rev-vdW-DF2 run on (111) face of bare gold, ordered monolayer of the phosphonic acid C11H23O3P (R-PO(OH)2 → RPO3H* + ½ H2, R = undec-10-enyl), areal density 3.43 nm⁻², 1-molecule supercell (remark: this kind of calculation missed its lab check; such changes were mostly too negative; without the herringbone reconstruction) finished: change in work function after coating (Δφ) = -0.65 eV
r2SCAN+rVV10 on rev-vdW-DF2 geometries run on bare (110)-oriented RuO₂ surface, ordered monolayer of the phosphonic acid C4H11O3P (R-PO(OH)2 → RPO3H* + H*, R = butyl, H* on a surface anion), areal density 2.55 nm⁻², 1-molecule supercell (remark: this kind of calculation missed its lab check; r2SCAN+rVV10's magnetism here may be an artefact; such changes were mostly too negative; without spin, though the layer may be magnetic) finished: change in work function after coating (Δφ) = -0.65 eV
r2SCAN+rVV10 on rev-vdW-DF2 geometries run on (-111) face of bare monoclinic ZrO₂, ordered monolayer of the phosphonic acid C11H25O4P (R-PO(OH)2 → RPO3H* + H*, R = 11-hydroxyundecyl, H* on a surface anion), areal density 4.51 nm⁻², 2-molecule supercell (remark: this kind of calculation missed its lab check; such changes were mostly too negative; a proton has passed between the heads, so the equation gives their average form) finished: work function change upon coating (vacuum level shift, no band bending) = -0.77 eV
rev-vdW-DF2 run on bare GaN(10-10), ordered monolayer of the thiol C11H22S (R-SH → RS* + H*, R = undec-10-enyl, H* on a surface anion), 2.43 molecules per nm², 2 per cell (remark: this kind of calculation missed its lab check; such changes were mostly too negative) finished: work function change upon coating (vacuum level shift, no band bending) = -0.70 eV
rev-vdW-DF2 run on pristine α-Al₂O₃(1-102), ordered monolayer of the thiol C12H26S (R-SH → RS* + H*, R = dodecyl, H* on a surface anion), areal density 4.11 nm⁻², 1-molecule supercell (remark: this kind of calculation missed its lab check; such changes were mostly too negative) finished: work function change upon coating (vacuum level shift, no band bending) = 0.23 eV
BEEF-vdW on rev-vdW-DF2 geometries run on bare (10-10)-oriented AlN surface, ordered monolayer of the thiol C11H22S (R-SH → RS* + H*, R = undec-10-enyl, H* on a surface anion), areal density 3.24 nm⁻², 1-molecule supercell (remark: this kind of calculation missed its lab check; such changes were mostly too negative) finished: work function change upon coating (vacuum level shift, no band bending) = -0.55 eV
BEEF-vdW on rev-vdW-DF2 geometries run on (111) face of bare aluminum, ordered monolayer of the carboxylic acid C11H5F17O2 (R-COOH → RCOO* + ½ H2, R = 1H,1H,2H,2H-perfluorodecyl), areal density 3.63 nm⁻², 1-molecule supercell (remark: this kind of calculation missed its lab check; such changes were mostly too negative; a thicker slab binds a little more weakly) finished: change in work function after coating (Δφ) = 0.55 eV
rev-vdW-DF2 run on bare tetragonal SrTiO3(001), TiO2-ended, ordered monolayer of the amine C6H7N (R-NH2 → RNH2*, R = phenyl), areal density 4.95 nm⁻², 3-molecule supercell (remark: this kind of calculation missed its lab check; such changes were mostly too negative; not every molecule is bonded to the surface) finished: work function change upon coating (vacuum level shift, no band bending) = -1.48 eV
r2SCAN+rVV10 on rev-vdW-DF2 geometries run on bare (110)-oriented NiAl surface, ordered monolayer of the thiol C8H18S (R-SH → RS* + ½ H2, R = octyl), areal density 3.46 nm⁻², 2-molecule supercell (remark: this kind of calculation missed its lab check; such changes were mostly too negative) finished: change in work function after coating (Δφ) = -1.17 eV
optB88-vdW on rev-vdW-DF2 geometries run on bare (100)-oriented MgO surface, ordered monolayer of the sulfonic acid C12H26O3S (R-SO3H → RSO3* + H*, R = dodecyl, H* on a surface anion), areal density 3.25 nm⁻², 2-molecule supercell (remark: this kind of calculation missed its lab check; such changes were mostly too negative) finished: work function change upon coating (vacuum level shift, no band bending) = 1.33 eV
r2SCAN+rVV10 on rev-vdW-DF2 geometries run on bare tetragonal W2N(001), of the β-Mo2N type, ordered monolayer of the carboxylic acid C7H6O2 (R-COOH → RCOO* + ½ H2, R = phenyl), 3.64 molecules per nm², 2 per cell (remark: this kind of calculation missed its lab check; such changes were mostly too negative; a carboxylate has bent over, and binds through its carbon too; a ring has leant over, and binds through its carbons) finished: change in work function after coating (Δφ) = -1.04 eV
rev-vdW-DF2 run on bare Nb(110), ordered monolayer of the phosphonic acid C8H19O3P (R-PO(OH)2 → RPO3H* + ½ H2, R = octyl), 5.21 molecules per nm², 2 per cell (remark: this kind of calculation missed its lab check; such changes were mostly too negative) finished: change in work function after coating (Δφ) = -2.52 eV
optB88-vdW on rev-vdW-DF2 geometries run on (0001) face of bare cobalt, ordered monolayer of the alcohol C12H26O (R-OH → RO* + ½ H2, R = dodecyl), areal density 3.81 nm⁻², 1-molecule supercell (remark: this kind of calculation missed its lab check; such changes were mostly too negative; noisy by about 0.05 eV) finished: change in work function after coating (Δφ) = -1.80 eV
r2SCAN+rVV10 on rev-vdW-DF2 geometries run on bare ZnO(10-10) in the wurtzite structure, ordered monolayer of the amine C6H7N (R-NH2 → RNH2*, R = phenyl), areal density 3.98 nm⁻², 2-molecule supercell (remark: this kind of calculation missed its lab check; such changes were mostly too negative) finished: work function change upon coating (vacuum level shift, no band bending) = -1.90 eV
r2SCAN+rVV10 on rev-vdW-DF2 geometries run on bare rutile GeO2(110), ordered monolayer of the thiol C8H18S (R-SH → RS* + H*, R = octyl, H* on a surface anion), 3.74 molecules per nm², 2 per cell (remark: this kind of calculation missed its lab check; sensitive to the slab's thickness; such changes were mostly too negative) finished: work function change upon coating (vacuum level shift, no band bending) = -1.84 eV
optB88-vdW on rev-vdW-DF2 geometries run on bare CoSi2(111), ending in a Si-Co-Si trilayer, ordered monolayer of the carboxylic acid C7H6O2 (R-COOH → RCOO* + ½ H2, R = phenyl), areal density 4.1 nm⁻², 2-molecule supercell (remark: this kind of calculation missed its lab check; such changes were mostly too negative; noisy by about 0.05 eV) finished: change in work function after coating (Δφ) = -2.51 eV
rev-vdW-DF2 run on bare Rh(111), ordered monolayer of the phosphonic acid C4H11O3P (R-PO(OH)2 → RPO3H* + ½ H2, R = butyl), 3.22 molecules per nm², 1 per cell (remark: this kind of calculation missed its lab check; such changes were mostly too negative) finished: change in work function after coating (Δφ) = -1.37 eV
rev-vdW-DF2 run on bare Ta(110), ordered monolayer of the sulfonic acid C4H10O3S (R-SO3H → RSO3* + ½ H2, R = butyl), 5.21 molecules per nm², 2 per cell (remark: this kind of calculation missed its lab check; such changes were mostly too negative) finished: change in work function after coating (Δφ) = -2.68 eV
BEEF-vdW on rev-vdW-DF2 geometries run on bare (110)-oriented RuAl surface, ordered monolayer of the thiol C12H10S (R-SH → RS* + ½ H2, R = biphenyl-4-yl), areal density 3.99 nm⁻², 2-molecule supercell (remark: this kind of calculation missed its lab check; r2SCAN+rVV10's magnetism here may be an artefact; such changes were mostly too negative) finished: change in work function after coating (Δφ) = -1.12 eV
rev-vdW-DF2 run on bare TiN(100), ordered monolayer of the carboxylic acid C12H24O3 (R-COOH → RCOO* + ½ H2, R = 11-hydroxyundecyl), 3.2 molecules per nm², 2 per cell (remark: this kind of calculation missed its lab check; such changes were mostly too negative) finished: change in work function after coating (Δφ) = -0.07 eV
rev-vdW-DF2 run on hydroxylated rutile SnO2(110), with 4.7 terminal OH and 4.7 bridging OH per nm², ordered monolayer of the silanetriol C6H8O3Si (O-H* + R-Si(OH)3 → O-Si(OH)2R* + H2O, R = phenyl), areal density 4.66 nm⁻², 2-molecule supercell (remark: this kind of calculation missed its lab check; sensitive to the slab's thickness; such changes were mostly too negative; the silanes aren't cross-linked; includes a rearrangement of the surface; may be far off, as the layer closes the slab's gap) finished: work function change upon coating (vacuum level shift, no band bending) = -0.63 eV
rev-vdW-DF2 run on Si(111), with one H on each top Si atom, ordered monolayer of the alkene C13H27N (Si-H* + R-CH=CH2 → Si-CH2CH2R*, R = 11-aminoundecyl), 3.13 molecules per nm², 2 per cell (remark: this kind of calculation missed its lab check; such changes were mostly too negative) finished: work function change upon coating (vacuum level shift, no band bending) = -1.38 eV
optB88-vdW on rev-vdW-DF2 geometries run on (111) face of bare iridium, ordered monolayer of the thiol C12H23F3S (R-SH → RS* + ½ H2, R = 12,12,12-trifluorododecyl), areal density 3.93 nm⁻², 1-molecule supercell (remark: this kind of calculation missed its lab check; such changes were mostly too negative; noisy by about 0.05 eV) finished: change in work function after coating (Δφ) = -0.79 eV
rev-vdW-DF2 run on (111) face of bare nickel, ordered monolayer of the thiol C11H24OS (R-SH → RS* + ½ H2, R = 11-hydroxyundecyl), areal density 5.5 nm⁻², 2-molecule supercell (remark: this kind of calculation missed its lab check; such changes were mostly too negative) finished: change in work function after coating (Δφ) = -2.03 eV